Computed values

crystal; symmetry; case; theory; remark; result
Sc + OH⁻ dissociation channel of gaseous Sc(OH)⁻; -; -; ωB97M-V//ωB97X-D3(BJ); not checked against measurements; energy of dissociation at 0 K 3.61 eV
monoclinic HfO2; P21/c; Mn migration by the interstitial mechanism, path: the lowest for long-range travel within one plane, charge +3; HSE; "a rival form or path lies close; the supercell may bias an open shell's anisotropy; not checked against measurements"; "lowest principal component of the activation elastic dipole tensor, transition state minus the orientation average of the ground state (positive if the crystal expands) 6.3 eV; middle eigenvalue of ΔP = P_saddle − ⟨P_ground state⟩, with ⟨ ⟩ the average over orientations (positive for lattice expansion) 21.4 eV; maximum eigenvalue of the elastic dipole difference P_saddle − ⟨Pgs⟩, with ⟨ ⟩ the average over orientations (positive = expansive) 29.8 eV"